At the GGA-PBEsol level, a Ba-on-Sr substitution in SrLaSi4 (I-4m2) (1/9 substitution) shows a density of states N(E) averaged over approximately EF ± 0.4 eV of 0.365 states/eV per atom.

At the r²SCAN level, a neutral Si vacancy in Mo2CSi (P-6m2) (36-atom cell) shows a density of states N(E) averaged over approximately EF ± 0.4 eV of 0.527 states/eV per atom.

At the GGA-PBEsol level, Sb2CuCS2 (Cm) shows a density of states N(E) averaged over approximately EF ± 0.4 eV of 0.386 states/eV per atom.

According to HSE03, TiNb2Ge6 (C222) has a density of states N(E) averaged over approximately EF ± 0.4 eV of 0.269 states/eV per atom.

According to HSE, Ga-III has a density of states N(E) averaged over approximately EF ± 0.4 eV of 0.350 states/eV per atom.

According to HISS, a neutral Pt-on-Ta antisite defect in TaRuPtPd (Pmmm) (supercell size: 32 atoms) has a density of states N(E) averaged over approximately EF ± 0.4 eV of 0.529 states/eV per atom.

At the SCAN+rVV10 level, an Al-on-Ni substitution in NbNiB2 (Pnma) (25% Al doping) shows a density of states N(E) averaged over approximately EF ± 0.4 eV of 0.288 states/eV per atom.

According to vdW-DF3-opt1, a neutral C monovacancy in Hf2CN (R3m) (supercell size: 28 atoms) has a density of states N(E) averaged over approximately EF ± 0.4 eV of 0.422 states/eV per atom.

At the AM05 level, Pd12Zn3Bi (P4/mmm) shows a density of states N(E) averaged over approximately EF ± 0.4 eV of 0.772 states/eV per atom.

At the AM05 level, a Cu-on-Ru substitution (site 2 of 5) in Ru5Ni3 (P3m1) (20% Cu doping) shows a density of states N(E) averaged over approximately EF ± 0.4 eV of 1.276 states/eV per atom, a spin polarization near the Fermi level of -13.41 %, a net magnetic moment of the simulation cell (spin only) of 0.748 μB and a highest spin moment of any atom of 0.404 μB.

According to r²SCAN, a Fe-on-Pd substitution (site 3 of 4) in Pd9NiIn2 (P4/mmm) (1/18 substitution) has a density of states N(E) averaged over approximately EF ± 0.4 eV of 0.820 states/eV per atom and a highest spin moment of any atom of 3.325 μB.

Measurements on Fe (Im-3m) find an ordered moment of 2.2 μB (bcc, for Fe, 0 K, neutron diffraction). At the r²SCAN level, α-Fe shows a density of states N(E) averaged over approximately EF ± 0.4 eV of 0.777 states/eV per atom, a spin polarization near the Fermi level of -64.89 % and a highest spin moment of any atom of 2.713 μB.

According to GGA-PBEsol, a neutral Cu monovacancy (site 1 of 3) in Ba2Cu4SnSb3 (P-4m2) (supercell size: 30 atoms) has a density of states N(E) averaged over approximately EF ± 0.4 eV of 0.374 states/eV per atom.

According to rVV10, a Bi-on-Te substitution (site 3 of 3) in Hf2Nb2S5Te3 (Pm) (1/6 substitution) (remark: doubtful: the average over energy may be far from the value at the Fermi level itself, and can even change the other way) has a density of states N(E) averaged over approximately EF ± 0.4 eV of 0.530 states/eV per atom.

At the WC level, a neutral Zr vacancy (site 3 of 4) in Hf3Zr4TiN8 (Cm) (48-atom cell) shows a density of states N(E) averaged over approximately EF ± 0.4 eV of 0.304 states/eV per atom.

At the TM level, a Cl-on-O substitution in Sc2Ti2Sn2O (I4/mmm) (1/5 substitution) shows a density of states N(E) averaged over approximately EF ± 0.4 eV of 0.831 states/eV per atom.

At the GGA-PBEsol level, a neutral Ca-on-Bi antisite defect (next to 6 Bi, 4 Ca and 2 In) in Ca2InBi5 (I4/mmm) (supercell size: 32 atoms) shows a density of states N(E) averaged over approximately EF ± 0.4 eV of 0.507 states/eV per atom.

At the r²SCAN+D4 level, a neutral Ba vacancy in Ba2SrAu6 (P-31m) (27-atom cell) (remark: doubtful: the average over energy may be far from the value at the Fermi level itself, and can even change the other way) shows a density of states N(E) averaged over approximately EF ± 0.4 eV of 0.269 states/eV per atom.

At the LDA (VWN) level, Fe3Pt4Cu (P4/mmm) shows a density of states N(E) averaged over approximately EF ± 0.4 eV of 0.846 states/eV per atom, a spin polarization near the Fermi level of -14.33 % and a highest spin moment of any atom of 2.800 μB.

At the HISS level, a neutral Ga-on-Y antisite in Mg3Y3CuZnGa (P3) (27-atom cell) shows a density of states N(E) averaged over approximately EF ± 0.4 eV of 0.502 states/eV per atom.

At the r²SCAN+SOC level, RuPdSb (F-43m) shows a density of states N(E) averaged over approximately EF ± 0.4 eV of 0.577 states/eV per atom.

At the SG4 level, a neutral Rh-on-Pd antisite defect (site 1 of 3) in Ca4RhPd3 (P4/mmm) (supercell size: 32 atoms) shows a density of states N(E) averaged over approximately EF ± 0.4 eV of 0.406 states/eV per atom.

At the GGA-PBEsol level, a neutral Rh monovacancy in MoRhP (Pnma) (supercell size: 24 atoms) shows a density of states N(E) averaged over approximately EF ± 0.4 eV of 0.571 states/eV per atom.

According to HSEsol, Co4Pd3 (P3m1) has a density of states N(E) averaged over approximately EF ± 0.4 eV of 0.439 states/eV per atom, a spin polarization near the Fermi level of -48.71 % and a highest spin moment of any atom of 2.312 μB.

According to r²SCAN, a neutral W monovacancy (site 2 of 3) in Ta2W3S9Se (R3m) (supercell size: 45 atoms) has a density of states N(E) averaged over approximately EF ± 0.4 eV of 0.286 states/eV per atom.

At the HSE level, a neutral Y vacancy (site 1 of 2) in Y6ZnSe5 (C2/m) (36-atom cell) shows a density of states N(E) averaged over approximately EF ± 0.4 eV of 0.297 states/eV per atom.

At the GGA-PBEsol level, a neutral Ca vacancy (13-fold site) in Ca9Bi3N2 (P-3m1) (28-atom cell) shows a density of states N(E) averaged over approximately EF ± 0.4 eV of 0.178 states/eV per atom.

According to GGA-PBEsol, Sr4AsP3F4 (Cm) (remark: doubtful: it relaxed to a cell whose proportions differ from the given one's by over 8%) has a density of states N(E) averaged over approximately EF ± 0.4 eV of 0.155 states/eV per atom and a mixing enthalpy with respect to Cmcm SrAsF and Cmcm SrPF of 3.361 meV per atom.

At the rVV10 level, a Mg-on-Pd substitution in B20 PdAl (1/16 substitution) shows a density of states N(E) averaged over approximately EF ± 0.4 eV of 0.192 states/eV per atom.

According to HSE, a neutral Si-on-Pt antisite defect in CoPtSi (F-43m) (supercell size: 24 atoms) has a density of states N(E) averaged over approximately EF ± 0.4 eV of 0.225 states/eV per atom.

At the r²SCAN level, a neutral N-on-C antisite defect (site 2 of 2) in Ti8C4NO3 (R-3m) (supercell size: 32 atoms) shows a density of states N(E) averaged over approximately EF ± 0.4 eV of 0.373 states/eV per atom.

According to r²SCAN+rVV10, a neutral vanadium monovacancy (site 2 of 2) in V2WTa2C5 (R3m) (supercell size: 40 atoms) (remark: doubtful: the cells may differ in a second way, such as a distortion that only some of them made, so their differences needn't come from the stated change) has a density of states N(E) averaged over approximately EF ± 0.4 eV of 0.376 states/eV per atom.